crystal, space group, case, method, remark, result
an antiparallel bilayer of GaSe-type AlTe in AbbA CbbC stacking, -, "sites lettered from the bottom, anions in capitals", LDA, not checked against measurements, vacuum-aligned VBM (upper-side vacuum) -5.146 eV; CB edge position vs. top vacuum level -3.871 eV
scission of surface-bound CHCCHCHCHC into surface-bound CHCCH and CHCHC on the N/Ti termination of TiN(100), -, -, RPBE//rev-vdW-DF2, not checked against measurements, ΔEr (each adsorbed species calculated separately) 0.98 eV
uncovered (111) face of platinum, -, "surface Pt atom (bonded to 9 Pt, and to Ti of the adsorbate; 0.2 Å above the adsorbate-free surface's top heavy atom; one of 2 alike) beside the adsorbed product of the step TiCl3* → TiCl2* + Cl* (earlier: TiCl4 dissociates at its bond to Cl), θ = 0.94 nm⁻²", RPBE ΔSCF on r²SCAN+rVV10 geometries, "its lab check passed, but had no case like this; the program warned about the relaxation's electronic state; the product may have lower forms", "binding energy of the Pt 4f7/2 photoemission line (zero at the Fermi level, calibrated using one measured line) 71.43 eV; XPS chemical shift of Pt 4f7/2 from the substrate component 0.37 eV"
monoclinic zirconium dioxide, P2_1/c, "F_O–Ti_Zr center, charge 0, spin 1/2, on the O site with 3 Zr at a mean 2.09 Å, about C1 symmetry, nucleus: O with 1 Ti at 2.03 Å and 2 Zr at 2.05 to 2.11 Å, 2.03 Å from the atom with the most spin", HSE, -, local p-channel spin population (PAW-sphere projection) -0.001 electrons
cuprite (copper(I) oxide), -, "N_O, μ_tot(q = 0) = 1 μB, μ_tot(q = -1) = 0 μB", r²SCAN, "such barriers missed their lab check, and real ones can be far lower", "ΔEb for electron capture, q = 0 (classical, from potential energy curves along the configuration coordinate) 1.04 eV; Marcus barrier for electron capture in charge state 0 1.11 eV; Marcus barrier height for hole trapping at the defect with charge -1 0.29 eV"
2H-WS2, P63/mmc, "C on S's site next to C on S's site, 2H polytype, at the measured lattice, charge -2, D3h symmetry, local vibrational mode: the highest of 5, shared by the defect's C and C, 2-fold degenerate", GGA-PBEsol, -, harmonic vibrational wavenumber 712 cm^-1
interfacial Zr in the Mo(110)/Si3N4(0001) coincidence interface (beta polymorph of Si3N4), -, "1 solute per 1.05 nm², 15:2 surface unit cell match, twist angle 19.5°, Si3N4 strain 3.6% and 1.5%", RPBE, "the same calculation in r2SCAN missed its lab check; an idealized interface, with no sites tried inside the Si3N4; the fracture surfaces are metastable; the parted face has a broken bond, near which the guest sits; includes a transfer of charge that parted faces wouldn't have", "Rice-Wang change in work of separation per solute atom, solute on the Si3N4 fracture surface (negative if embrittling) -1.59 eV"
wurtzite GaN, P63mc, "In on Ga's site next to a vacancy of Ga, charge 0, spin 3/2, about Cs symmetry, nucleus: Ga with 4 N at 1.93 to 1.94 Å, 1.94 Å from the atom with the most spin", DD-PBE0 on HSE06 geometries, the isotropic part lacks core polarization, "⁶⁹Ga isotropic hyperfine coupling -30.7 MHz; b(⁶⁹Ga) (axial hf term, A∥ = a + 2b) 1.08 MHz"
one N2 molecule on free-standing graphene with a six-atom hole (one ring), -, at the transition state for passing through, RPBE-D3(0) on r²SCAN+rVV10 geometries, "a lower path may be missing; the gas bonds to the opening on its way, and may stay there; the molecule can also react with the sheet", "magnitude of the largest atomic moment opposing the main one, in its PAW sphere 0.54 μB; μ_max (PAW sphere) 0.54 μB"
MgF2 surface with (110) orientation, -, "reaction Mg(THF)2* + 2 F* → Mg vacancy + MgF2(THF)2(g) at a top Mg atom (originally bonded to 5 F), A = 1.58 nm² per surface cell", ωB97M-V//r²SCAN+rVV10, not checked against measurements; a state may be metastable, E_des of the etch product 4.84 eV
amorphous oxide of In and Ga in the atomic ratio 2:1, -, "In atom (bonded to 6 O at 2.09 to 2.41 Å), defect-free, melt-quenched sample 4", LAK on r²SCAN geometries, "such values missed their lab check, which had only other elements; a learned potential made the glass", ¹¹⁵In NQCC (C_Q) -210 MHz
HCO(ads) on Rh(100), -, -, r²SCAN+rVV10//rev-vdW-DF2, the same calculation in rev-vdW-DF2 missed its lab check, "formation energy taking CH4(g), H2O(g) and H2(g) as reference states 0.76 eV"
(111) MgO/BeO superlattice in the rock-salt structure, -, "stress-free P21/m phase, 4/2 cation-plane repeat, referred to the pseudocubic cell with a ≤ b ≤ c", LDA, not checked against measurements, lattice parameter along the a axis 3.954 Å; cell length b 3.954 Å; unit-cell dimension c 4.382 Å; V/Z 17.12 Å^3; maximum lattice angle deviation from 90° 2.3 degrees
gallium arsenide, F-43m, "As-site Ge at a perfect (undissociated) screw dislocation, Burgers vector 1/2⟨110⟩, line along ⟨110⟩, core structure: glide set, reconstructed with a double period, one defect per 16.0 Å of line", r²SCAN, this method missed its lab check in Si, "Eb to the dislocation (q = -1, Eb > 0 attractive) 0.51 eV"
α-quartz germania, -, "V_Ge–H_i center, charge -3, C1 symmetry, local vibrational mode: the highest of 3, mainly a stretch of O-H", RPBE at r²SCAN's lattice, "rough, as the stretch pulls hard on its neighbours", "ω_harm (72-site cell, 1 k-point) 2062 cm^-1"
bond-breaking step SiH3SiH2SiH2* → SiH3SiH2* + SiH2* on the Mo/Si-terminated (110) slab of tetragonal MoSi2, -, -, harmonic transition-state theory on RPBE//rev-vdW-DF2, an adsorbate has partly split, "log10 of the reverse rate constant in s⁻¹ at 300 °C, per site at unit coverages 7.7"
"c-BN:O (F-43m) with O_N on 6.25% of N sites, 5.3×10²¹ cm⁻³", -, "neutral dopants arranged periodically, fixed undoped r2SCAN cell, without spin-orbit interaction", TASK on r²SCAN geometries, not checked against measurements, theoretical Eg (undoped host) 5.445 eV
underdense amorphous InGaZnO4 of density 5.24 g/cm³, -, "In atom (bonded to 5 O; 3.12 Å from the defect) at interstitial H (charge +1; as a hydroxyl; nearest metals Ga at 2.4 Å, Ga at 2.6 Å, In at 2.8 Å, In at 3.1 Å and Zn at 3.3 Å)", HSE06 on r²SCAN geometries, "such values missed their lab check, which had only other elements; a learned potential made the glass; includes a lasting rearrangement of the glass", ¹¹⁵In NQCC (C_Q) 243 MHz
H12Si108 model of a-Si:H with 10% H, -, "reaction Si-H + CH3OH → Si-OCH3 + H2 of one molecule with one Si-H bond, one 1.5 Å target bond screened for a low TS, attacked Si coordinated by H (1.50 Å), Si (2.32 Å), Si (2.36 Å) and Si (2.37 Å), leaving H coordinated by 1 Si", transition-state theory on r²SCAN+rVV10, not checked against measurements; a learned potential made the glass; other bonds change too; some cells of the glass have a lower form; may be several orders of magnitude too high; no tunnelling or back reaction, "decadic logarithm of the rate in s⁻¹, normalised per bond, with the dissolved molecules in equilibrium with 1 bar of gas at 25 °C -15.9"
rock-salt tantalum carbide, -, "diffusion of tantalum-site tungsten via tantalum vacancies, path: the lowest for long-range travel", RPBE, not checked against measurements, Em 4.85 eV
TiN(001)/a-HfO2/TiN(001) (+5.2 O/nm²), -, N atom (bonded to 5 Ti at 2.06 to 2.10 Å; 3.0 Å from the defect's centre; 4.3 Å into the electrode from the electrode's other outer plane) at an N vacancy (4.3 Å into the electrode from the electrode's outer plane) in a stack, r²SCAN, "one small model of the interface; the stack has a lower, rebuilt form; includes a wider rearrangement of the stack", ground-state net Bader charge on the nitrogen atom -1.72 e
InAl3P4, P-43m, "C on In's site, an ordered alloy, with the pure elements as reservoirs", rev-vdW-DF2 with HSE06 band edges, not checked against measurements, defect formation energy E^f for a mid-gap Fermi level 3.64 eV; favored charge state for the Fermi level at the gap center 1 e
4H-SiC (P63mc) with a substitutional V concentration of 1.3×10²¹/cm³ (2.78% of C lattice sites), -, "neutral periodic dopants at a hexagonal site (4 Si neighbours), undoped r2SCAN lattice, m site symmetry, no spin-orbit", LAK on r²SCAN geometries, "not checked against measurements; another form is close in energy, and other methods may prefer it", energy shift on doping of the lowest component of the split valence band maximum in the majority-spin channel -0.147 eV; share of the majority-spin VBM spectral weight carried by the lowest split level 41 %; doping-induced shift of the second-lowest level of the split valence band edge (majority spin) -0.106 eV; spectral weight of the next-to-lowest majority-spin level formed by the splitting of the top of the valence band 41 %
Zn interstitial near the interface of noncrystalline SiO2 on noncrystalline InGaZnO4 (model 2), -, "amorphous SiO2 layer, 0.7 Å away from interface 1, bonded to 4 oxygen atom(s) when the charge is +2 and 4 when it is 0", HSE, one site in one model, "net magnetic moment (spin only) in charge state +2 0.00 μB; nearest-neighbour distance of the Zn atom (Zn–O), q = +2 1.939 Å; net atomic charge on the Zn atom from IAO population analysis, charge state +2 1.55 e"